When Sc3FeRu2 (P4/mmm) is calculated with r²SCAN, the volume is 17 Å³/atom.

We ran r²SCAN+rVV10 on PTeSe3 (P21/c) and found that its volume is 29 Å³/atom.

We ran r²SCAN+rVV10 on Ca2Ge2Bi (P4/mbm) and found that its volume is 25 Å³/atom.

When K2ErBiTe4 (P2/m) is calculated with r²SCAN+rVV10, the volume is 35 Å³/atom.

When VW3Cr2 (P4/mmm) is calculated with r²SCAN, the volume is 14 Å³/atom.

When Na3Li2Co3N3 (P-62m) is calculated with r²SCAN, the volume is 14 Å³/atom.

We ran r²SCAN+rVV10 on Rb2FeGaSe4 (Fddd) and found that its volume is 30 Å³/atom.

We ran r²SCAN+U on Li3Ni2F7 (Cmc21) and found that its volume is 10 Å³/atom.